Computed values

formula  symmetry  case  theory  remark  electron effective mass m* [m₀]  experiment
rhombohedral HfZrPb2O6  R3m, No. 160  uniaxial ε_[0001] = +1.6%, ε_⊥ = 0  WC  -  0.36  -
tetragonal WHfO5  I4mm, No. 107  -  DFT-PBEsol  -  0.44  -
orthorhombic AgAuCsCl3  Ama2, No. 40  (001) plane strained biaxially by +1.2%  DFT-PBE  -  0.99  -
tetragonal ZnMg4O5  I4/m, No. 87  -  revTPSS  -  0.31  -
tetragonal Ge5SiN8  I-4, No. 82  -  DFT (LDA)  -  0.26  -
paraelectric lithium metatantalate  -  8 GPa  DFT (r2SCAN)  -  0.67  -
trigonal Al2MgSiO6  P-3m1, No. 164  -  LDA (VWN)  -  0.46  -
spinel trigermanium tetranitride  -  +2% axial strain in the [110] direction  DFT-PBE  -  0.18  -
monoclinic SnHfO4  P2/c, No. 13  -  DFT-PBE  -  0.43  -
15R-carborundum  R3m, No. 160  (0001) plane strained biaxially by +2.4%  DFT-PBEsol  -  0.34  unstrained SiC (15R, R3m): electron mass 1 m_e
ZrTiO4  Pmmm  -  DFT (r2SCAN)  doubtful  0.96  -
rhombohedral Zn4MgS5  R3m, No. 160  -  DFT-PBE  -  0.18  -